{"compound": "η-AuSn4", "space_group": "Ccce, No. 68", "system": "Zn at infinite dilution", "method": "r2SCAN meta-GGA", "remark": "it replaces Sn; with a chemical potential of 0.0 eV for the replaced atom", "solution energy E_sol (elemental solute reference) [eV]": 0.05}
{"compound": "3R-CaSi2", "space_group": "R-3m, No. 166", "system": "dilute boron-for-silicon substitution", "method": "r2SCAN meta-GGA", "remark": "with a chemical potential of -0.07 eV for the replaced atom", "solution energy E_sol (elemental solute reference) [eV]": 1.03}
{"compound": "YNi2Al3", "space_group": "P6/mmm", "system": "dilute Pt solute", "method": "r2SCAN meta-GGA", "remark": "it replaces Ni; with a chemical potential of -0.97 eV for the replaced atom", "solution energy E_sol (elemental solute reference) [eV]": -2.22}
{"compound": "Mo3 S4", "space_group": "R-3, No. 148", "system": "Co at infinite dilution", "method": "r2SCAN meta-GGA", "remark": "it replaces Mo; with a chemical potential of 0.0 eV for the replaced atom", "solution energy E_sol (elemental solute reference) [eV]": 0.72}
{"compound": "Pt1 Sc3 Si3", "space_group": "Pnma, No. 62", "system": "Ga at infinite dilution", "method": "r2SCAN meta-GGA", "remark": "it replaces Si; with a chemical potential of -1.2 eV for the replaced atom", "solution energy E_sol (elemental solute reference) [eV]": -0.86}
{"compound": "BaAs3", "space_group": "C2/m", "system": "dilute Si solute", "method": "r2SCAN+rVV10", "remark": "it replaces As; with a chemical potential of -0.2 eV for the replaced atom", "solution energy E_sol (elemental solute reference) [eV]": 0.12}
{"compound": "Ge1 Ir1 Mn3", "space_group": "P2_13, No. 198", "system": "dilute boron-for-germanium substitution", "method": "r2SCAN meta-GGA", "remark": "with a chemical potential of -0.21 eV for the replaced atom", "solution energy E_sol (elemental solute reference) [eV]": 0.77}
{"compound": "CoNiSi4", "space_group": "P4/mmm", "system": "dilute C solute on Si's site", "method": "r2SCAN meta-GGA", "remark": "with a chemical potential of -0.32 eV for the replaced atom", "solution energy E_sol (elemental solute reference) [eV]": 4.05}
{"compound": "Nb1 S1", "space_group": "P-6m2, No. 187", "system": "Al at infinite dilution", "method": "r2SCAN meta-GGA", "remark": "it replaces S; with a chemical potential of -2.21 eV for the replaced atom", "solution energy E_sol (elemental solute reference) [eV]": -0.34}
{"compound": "CaLa2Mg3", "space_group": "P4/mmm", "system": "dilute Sb solute", "method": "r2SCAN meta-GGA", "remark": "it replaces Mg; with a chemical potential of -0.23 eV for the replaced atom", "solution energy E_sol (elemental solute reference) [eV]": -2.46}
{"compound": "rock-salt VN", "space_group": "Fm-3m, No. 225", "system": "Co at infinite dilution", "method": "r2SCAN meta-GGA", "remark": "it replaces V; with a chemical potential of -1.42 eV for the replaced atom", "solution energy E_sol (elemental solute reference) [eV]": 1.51}
{"compound": "hexagonal Mn3Sn", "system": "Zr at infinite dilution", "method": "r2SCAN meta-GGA", "remark": "it replaces Mn; with a chemical potential of 0.0 eV for the replaced atom", "solution energy E_sol (elemental solute reference) [eV]": -0.49}
{"compound": "In2 Pd1 Sr1", "space_group": "Cmcm, No. 63", "system": "Au at infinite dilution", "method": "r2SCAN meta-GGA", "remark": "it replaces Pd; with a chemical potential of -0.93 eV for the replaced atom", "solution energy E_sol (elemental solute reference) [eV]": -0.63}
{"compound": "Ti6Ni16Si7 G-phase", "system": "As at infinite dilution", "method": "r2SCAN meta-GGA", "remark": "it replaces Si; with a chemical potential of -1.51 eV for the replaced atom", "solution energy E_sol (elemental solute reference) [eV]": -0.66}
{"compound": "Au", "space_group": "Fm-3m", "system": "dilute Ti solute", "method": "r2SCAN meta-GGA", "remark": "it replaces Au", "solution energy E_sol (elemental solute reference) [eV]": -1.10, "solution enthalpy at the solid solubility limit [eV]": 0.43, "solute-induced volume change [Å³ per solute atom]": -1.4, "impurity moment μ_imp [μB]": 0.7, "binding energy E_b of the most strongly bound adjacent solute–vacancy pair [eV]": -0.14}
{"compound": "Tm6Cu16Al7", "space_group": "Fm-3m", "system": "dilute Co solute", "method": "r2SCAN meta-GGA", "remark": "it replaces Cu; with a chemical potential of -0.22 eV for the replaced atom", "solution energy E_sol (elemental solute reference) [eV]": 0.05}
{"compound": "B2 Rh5 Sc2 Zn1", "space_group": "P4/mbm, No. 127", "system": "dilute nitrogen-for-boron substitution", "method": "r2SCAN meta-GGA", "remark": "with a chemical potential of -1.27 eV for the replaced atom", "solution energy E_sol (elemental solute reference) [eV]": 1.28}
{"compound": "B6 Ca3 Rh8", "space_group": "Fmmm, No. 69", "system": "P at infinite dilution", "method": "r2SCAN meta-GGA", "remark": "it replaces B; with a chemical potential of -1.11 eV for the replaced atom", "solution energy E_sol (elemental solute reference) [eV]": -1.70}
{"compound": "Ni3 Pt1 Si4", "space_group": "P2_1/m, No. 11", "system": "W at infinite dilution", "method": "r2SCAN meta-GGA", "remark": "it replaces Pt; with a chemical potential of -1.3 eV for the replaced atom", "solution energy E_sol (elemental solute reference) [eV]": 0.61}
{"compound": "Sc3SnC", "space_group": "Pm-3m", "system": "dilute Cu solute", "method": "r2SCAN meta-GGA", "remark": "it replaces Sn; with a chemical potential of -2.75 eV for the replaced atom", "solution energy E_sol (elemental solute reference) [eV]": -0.79}
{"compound": "Ga1 Hf1 Rh1", "space_group": "P-62m, No. 189", "system": "Mo at infinite dilution", "method": "r2SCAN meta-GGA", "remark": "it replaces Rh; with a chemical potential of -1.41 eV for the replaced atom", "solution energy E_sol (elemental solute reference) [eV]": 0.79}
{"compound": "La1 Sb1 Sc1", "space_group": "I4/mmm, No. 139", "system": "Ni at infinite dilution", "method": "r2SCAN+rVV10", "remark": "it replaces Sb; with a chemical potential of -3.01 eV for the replaced atom", "solution energy E_sol (elemental solute reference) [eV]": -0.07}
{"compound": "C49 ZrSi2", "system": "In at infinite dilution", "method": "r2SCAN meta-GGA", "remark": "it replaces Si; with a chemical potential of -0.01 eV for the replaced atom", "solution energy E_sol (elemental solute reference) [eV]": 0.57}
{"compound": "L12 Fe3Ga", "system": "Si at infinite dilution", "method": "r2SCAN meta-GGA", "remark": "it replaces Ga; with a chemical potential of -0.46 eV for the replaced atom", "solution energy E_sol (elemental solute reference) [eV]": -0.84}
{"compound": "Si1 Ti1", "space_group": "Cmcm, No. 63", "system": "P at infinite dilution", "method": "r2SCAN meta-GGA", "remark": "it replaces Si; with a chemical potential of -0.54 eV for the replaced atom", "solution energy E_sol (elemental solute reference) [eV]": -0.99}
{"compound": "L10 CoPt", "space_group": "P4/mmm", "system": "dilute Ru solute", "method": "r2SCAN meta-GGA", "remark": "it replaces Co; with a chemical potential of -0.1 eV for the replaced atom", "solution energy E_sol (elemental solute reference) [eV]": 0.50}
{"compound": "Ga1 Nb5 Sn2", "space_group": "I4/mcm, No. 140", "system": "Si at infinite dilution", "method": "r2SCAN meta-GGA", "remark": "it replaces Ga; with a chemical potential of -0.94 eV for the replaced atom", "solution energy E_sol (elemental solute reference) [eV]": -1.62}
{"compound": "ThRu2Si2", "space_group": "I4/mmm", "system": "dilute Sb solute", "method": "r2SCAN meta-GGA", "remark": "it replaces Si; with a chemical potential of -1.94 eV for the replaced atom", "solution energy E_sol (elemental solute reference) [eV]": -0.59}
{"compound": "alpha-Ta2C", "space_group": "P-3m1, No. 164", "system": "Fe at infinite dilution", "method": "r2SCAN meta-GGA", "remark": "it replaces Ta; with a chemical potential of -0.64 eV for the replaced atom", "solution energy E_sol (elemental solute reference) [eV]": 1.79}
{"compound": "Cu3AsSe4", "space_group": "I-42m", "system": "dilute Sn solute", "method": "r2SCAN meta-GGA", "remark": "it replaces As; with a chemical potential of -0.28 eV for the replaced atom", "solution energy E_sol (elemental solute reference) [eV]": -1.51}
{"compound": "W", "system": "Pd at infinite dilution", "method": "r2SCAN meta-GGA", "remark": "it replaces W", "solution energy E_sol (elemental solute reference) [eV]": 1.49, "solution enthalpy at the solid solubility limit [eV]": 1.61, "solute-induced volume change [Å³ per solute atom]": -0.6, "binding energy E_b of the most strongly bound adjacent solute–vacancy pair [eV]": 0.63}
{"compound": "monoclinic Nb6C5", "system": "dilute titanium-for-niobium substitution", "method": "r2SCAN meta-GGA", "remark": "with a chemical potential of -1.28 eV for the replaced atom", "solution energy E_sol (elemental solute reference) [eV]": -2.09}